Computed values

compound & system & theory & Mo-O WBO (bond to leaving group) & net atomic charge of the molybdenum centre from intrinsic atomic orbitals [e] & intrinsic atomic orbital (IAO) charge of the departing oxygen [e] \\
\hline
second intermediate in the aqueous cleavage of the Mo-O bond of MoO2(OH)-OMoO2OH (a cluster model of MoO3) by two HF & 3 further explicit waters, etchant at 1 mol/L, its parts already together, a path on which the metal first binds the new group; at this point: with the bond whole and a new group other than water on the metal & ωB97M-V/SMD//B3LYP-D4 & 0.54 & 1.95 & -0.79 \\
the intermediate in the aqueous cleavage of the Mo-O bond of MoO2(OH)-OMoO2OH (a cluster model of MoO3) by NH2OH (by its O) & 3 further explicit waters, etchant at 1 mol/L, a path on which the metal first binds the new group; at this point: with the bond whole and a new group other than water on the metal & ωB97M-V/SMD//B3LYP-D4 & 0.79 & 1.92 & -0.82 \\
transition state in the aqueous cleavage of the Mo-O bond of MoO2(OH)-OMoO2OH (a cluster model of MoO3) by water (helped by NH3) & 3 further explicit waters, etchant at 1 mol/L, hydrolysis; at this point: Mo-O breaks and H transfer & ωB97M-V/SMD//B3LYP-D4 & 0.11 & 1.90 & -0.79 \\
second transition structure along the aqueous pathway for H3O⁺-assisted Mo–O scission by HF in MoO3 modeled as a MoO2(OH)-OMoO2OH cluster & 3 further explicit waters, etchant at 1 mol/L, its parts already together, a path on which the metal first binds the new group; at this point: H transfer & ωB97M-V/SMD//B3LYP-D4 & 0.21 & 1.93 & -0.80 \\
2nd TS for Mo-O cleavage with HF2⁻(aq) as the etching species and the MoO2(OH)-OMoO2OH cluster standing in for MoO3 & 3 further explicit waters, etchant at 1 mol/L, a path on which the metal first binds the new group; at this point: Mo-F forms and H transfer & ωB97M-V/SMD//B3LYP-D4 & 0.77 & 1.96 & -0.82 \\
INT2 structure on the aqueous-phase pathway for Mo–O scission of MoO2(OH)-OMoO2OH (a molecular model of MoO3) by the HF2⁻ anion & 3 further explicit waters, etchant at 1 mol/L, a path on which the metal first binds the new group; at this point: with the bond whole and a new group other than water on the metal & ωB97M-V/SMD//B3LYP-D4 & 0.68 & 1.94 & -0.83 \\